* LiRhIn2 [Fm-3m]: r²SCAN (remark: metallic, and in good metals electrons carry most of the heat) κ_e (Wiedemann–Franz, 300 K) 84 W m-1 K-1, Pugh ratio (K/G) 2.51, v_l 4.36 km s⁻¹, transverse wave speed c_T 2.22 km s⁻¹, average speed of sound 2.49 km s⁻¹, Debye temperature (Θ_D) 289 K, theoretical minimum κ_L 0.74 W m-1 K-1
* Sr2MgAu4Al3 [P-4m2]: r²SCAN (remark: metallic, and in good metals electrons carry most of the heat) κ_e (Wiedemann–Franz, 300 K) 22 W m-1 K-1, Pugh ratio (K/G) 3.62, v_l 3.55 km s⁻¹, transverse wave speed c_T 1.60 km s⁻¹, average speed of sound 1.80 km s⁻¹, Debye temperature (Θ_D) 192 K, theoretical minimum κ_L 0.48 W m-1 K-1